1. low-density amorphous InGaZnO₄ (4.75 g/cm³), metal with the most spin at an O vacancy (charge +1): HSE06 on r2SCAN geometries (remark: not checked against measurements; a learned potential made the glass; this method's Ga and In couplings were 30 to 70% too small in two measured radicals; the isotropic part lacks core polarization; such forms are almost never the stable ones) isotropic ⁶⁹Ga hyperfine coupling (mean over 11 sites where that is Ga) 1531 MHz, isotropic ⁶⁹Ga hyperfine coupling (lowest of 11 sites where that is Ga) 940 MHz, isotropic ⁶⁹Ga hyperfine coupling (highest of 11 sites where that is Ga) 3039 MHz, scatter (1σ) of the isotropic ⁶⁹Ga hyperfine coupling (over 11 sites where that is Ga) 697 MHz